harmonic transition-state theory on r²SCAN+rVV10//rev-vdW-DF2 predicts that SiH<sub>2</sub>F<sub>2</sub>(ads) → SiH<sub>2</sub>F(ads) + F(ads) on the Mo(110) surface (remark: the same calculation in rev-vdW-DF2 missed its lab check on barriers; it probably has a faster way to split) has a log10(k<sub>1</sub>/s⁻¹), forward step, T = 200 °C of 7.1, a log10(k<sub>1</sub>/s⁻¹), forward step, T = 300 °C of 8.1, a log10(k<sub>1</sub>/s⁻¹), forward step, T = 400 °C of 8.8, a log10 of the site-normalized backward rate constant in s⁻¹ at unit coverages, 300 °C of 6.8 and a log10 of the probability of reaction per surface impingement from the gas at 300 °C of 0.0.

harmonic transition-state theory on optB88-vdW//rev-vdW-DF2 predicts that the reaction Ru(dmbd)(CO)3* → Ru(CO)3* + dmbd* on Ru(0001) precovered with 7.5 H per nm² (1.59 nm² cell, dmbd: 2,3-dimethylbutadiene) (remark: the same calculation in rev-vdW-DF2 missed its lab check on clean surfaces' barriers; a ligand is bound by another atom than usual; DFT didn't follow the whole path; may be too fast, as any rise to the separated fragments isn't counted) has a log10(k<sub>1</sub>/s⁻¹), forward step, T = 200 °C of -0.8, a log10(k<sub>1</sub>/s⁻¹), forward step, T = 300 °C of 1.7 and a log10(k<sub>1</sub>/s⁻¹), forward step, T = 400 °C of 3.5.